Boltzmann equation in r2SCAN+rVV10, with Na's mass set to 39 gives NaAlSn4Ge (P1) (temperature: 300, mass of: Na, mass: 39.0) a mean lattice thermal conductivity at 300 K by the Boltzmann equation in r2SCAN, with one element's mass changed of 1.73 W/(m K), a lattice thermal conductivity in its best direction at 300 K by the Boltzmann equation in r2SCAN, with one element's mass changed of 1.90 W/(m K), a lattice thermal conductivity in its worst direction at 300 K by the Boltzmann equation in r2SCAN, with one element's mass changed of 1.45 W/(m K), a ratio of the best direction's lattice thermal conductivity to the worst's at 300 K by the Boltzmann equation in r2SCAN, with one element's mass changed of 1.31, a mean lattice thermal conductivity with one isotope of each element at 300 K by the Boltzmann equation in r2SCAN, with one element's mass changed of 1.75 W/(m K) and a mean width of the phonons, as a share of their frequency, at 300 K by the Boltzmann equation in r2SCAN, with one element's mass changed of 2.34 %.

Boltzmann equation in r2SCAN, with Pt's mass set to 72.6 predicts that PtSn2O6 (P42/mnm) (temperature: 300, mass of: Pt, mass: 72.6) has a mean lattice thermal conductivity at 300 K by the Boltzmann equation in r2SCAN, with one element's mass changed of 30.89 W/(m K), a lattice thermal conductivity in its best direction at 300 K by the Boltzmann equation in r2SCAN, with one element's mass changed of 35.95 W/(m K), a lattice thermal conductivity in its worst direction at 300 K by the Boltzmann equation in r2SCAN, with one element's mass changed of 28.36 W/(m K), a ratio of the best direction's lattice thermal conductivity to the worst's at 300 K by the Boltzmann equation in r2SCAN, with one element's mass changed of 1.27, a mean lattice thermal conductivity with one isotope of each element at 300 K by the Boltzmann equation in r2SCAN, with one element's mass changed of 32.42 W/(m K) and a mean width of the phonons, as a share of their frequency, at 300 K by the Boltzmann equation in r2SCAN, with one element's mass changed of 0.62 %.

Boltzmann equation in r2SCAN, with P's mass set to 14 gives manganese germanium diphosphide (I-42d) (temperature: 300, mass of: P, mass: 14.0) (remark: without scattering by spins) a mean lattice thermal conductivity at 300 K by the Boltzmann equation in r2SCAN, with one element's mass changed of 18.55 W/(m K), a lattice thermal conductivity in its best direction at 300 K by the Boltzmann equation in r2SCAN, with one element's mass changed of 19.57 W/(m K), a lattice thermal conductivity in its worst direction at 300 K by the Boltzmann equation in r2SCAN, with one element's mass changed of 18.04 W/(m K), a ratio of the best direction's lattice thermal conductivity to the worst's at 300 K by the Boltzmann equation in r2SCAN, with one element's mass changed of 1.09, a mean lattice thermal conductivity with one isotope of each element at 300 K by the Boltzmann equation in r2SCAN, with one element's mass changed of 19.44 W/(m K) and a lattice thermal conductivity along a at 300 K by the Boltzmann equation in r2SCAN, with one element's mass changed of 18.04 W/(m K).

Boltzmann equation in r2SCAN+rVV10, with Hg's mass set to 112.4 gives HgCdSn2P4 (I-4) (temperature: 300, mass of: Hg, mass: 112.4) a mean lattice thermal conductivity at 300 K by the Boltzmann equation in r2SCAN, with one element's mass changed of 6.77 W/(m K), a lattice thermal conductivity in its best direction at 300 K by the Boltzmann equation in r2SCAN, with one element's mass changed of 6.79 W/(m K), a lattice thermal conductivity in its worst direction at 300 K by the Boltzmann equation in r2SCAN, with one element's mass changed of 6.73 W/(m K), a ratio of the best direction's lattice thermal conductivity to the worst's at 300 K by the Boltzmann equation in r2SCAN, with one element's mass changed of 1.01, a mean lattice thermal conductivity with one isotope of each element at 300 K by the Boltzmann equation in r2SCAN, with one element's mass changed of 6.89 W/(m K) and a mean width of the phonons, as a share of their frequency, at 300 K by the Boltzmann equation in r2SCAN, with one element's mass changed of 0.78 %.